DFT results

Task: estimate the transition-state theory on optB88-vdW//r²SCAN+rVV10 (no better than guessing on published processes) result for the initial uptake of tricarbonyl(2,3-dimethylbutadiene)ruthenium after the inhibitor bis(dimethylamino)dimethylsilane (100 Pa; a full layer wherever it stays) on uncovered Ru(0001) vs. NH2/NH-terminated amorphous Si3N4 (4.3 and 4.3 per nm² respectively) (precursor gas at 10 Pa) (remark: r2SCAN+rVV10 missed its lab check on sticking probabilities; first steps on ideal surfaces, not a film's selectivity; one patch of a glass that a learned potential made; the slab has a lower form; this approach missed its lab check on selectivity; uptake on Ru(0001) may be too high).
Answer: log10 of the uptake rate on Ru(0001) over that on Si3N4 (150 °C) -1.2, log10 of the uptake rate on Ru(0001) over that on Si3N4 (250 °C) -1.4 and log10 of the uptake rate on Ru(0001) over that on Si3N4 (350 °C) -1.5